Computed values

[DFT-PBEsol] ordered InSb0.3P0.1As0.6 (P1): mixing energy relative to In5P2As3 and In5Sb2As3 in the C2 structure = 5.725 meV/atom